Calculated properties

[r2SCAN ΔSCF on r2SCAN+rVV10 geometries] Si(100)-(2×1), with one NH2 and one H on each dimer, and every NH2 on the same side of the row, I atom (in H2ISi; bonded to Si) of reacted SiH2I2 (split into H2ISi (on N) and I (with no bond to the surface)), coverage 0.85 per nm² (remark: not checked against measurements; other products may be lower): E_B(I 3d5/2) − E_B(I 3d5/2, I bonded to Si in SiH₂I₂ gas) = -1.76 eV, initial-state component of the I 3d5/2 binding energy shift with respect to I bound to Si in gaseous SiH₂I₂ = -0.41 eV, core-hole screening part of the I 3d5/2 CLS relative to I bonded to Si in an isolated SiH₂I₂ molecule = -1.35 eV
[HSE06 ΔSCF on r2SCAN+rVV10 geometries] clean (1̄11)-oriented monoclinic ZrO₂ surface, I atom (in I3Ti; bonded to Ti) of reacted TiI4 (split into I3Ti (on O and Zr) and I (on Zr)), adsorption density 0.75 nm⁻² (remark: not checked against measurements; other products may be lower): core-level I 3d5/2 binding-energy shift (relative to I bonded to Ti in gaseous titanium tetraiodide) = -2.20 eV
[HSE06 ΔSCF on r2SCAN+rVV10 geometries] amorphous HfO₂ bearing 6.7 OH groups per square nanometer, I atom (bonded to Ti, and to Hf of the surface) of intact adsorbed TiI4, adsorption density 0.84 nm⁻² (remark: not checked against measurements; one small patch, and a learned potential made the glass): core-level I 3d5/2 binding-energy shift (relative to I bonded to Ti in gaseous titanium tetraiodide) = -2.69 eV
[HSE06 ΔSCF on r2SCAN+rVV10 geometries] α-cristobalite SiO2(101) with 4.9 single silanols per nm², I atom (in I2Sb; bonded to Sb; one of 2 alike) of the adsorbed product of the step O-H* + SbI3 → O-SbI2* + HI, coverage 0.61 per nm² (remark: not checked against measurements; the product may have lower forms; less sure, as electrons probably drifted into a level that the hole pulls down): E_B(I 3d5/2) − E_B(I 3d5/2, I bonded to Sb in SbI₃ gas) = -0.70 eV
[r2SCAN ΔSCF on r2SCAN+rVV10 geometries] hydroxylated anatase TiO₂ (001) facet with 4.7 singly coordinated OH groups per nm², I atom (in H2ISi; bonded to Si; accepting 2 H bonds from O) of reacted SiH2I2 (split into H2ISi (on O) and I (on Ti)), adsorption density 0.78 nm⁻² (remark: not checked against measurements; the real surface's full reconstruction is left out; other products may be lower): E_B(I 3d5/2) − E_B(I 3d5/2, I bonded to Si in SiH₂I₂ gas) = -1.25 eV, initial-state component of the I 3d5/2 binding energy shift with respect to I bound to Si in gaseous SiH₂I₂ = -0.08 eV, core-hole screening part of the I 3d5/2 CLS relative to I bonded to Si in an isolated SiH₂I₂ molecule = -1.17 eV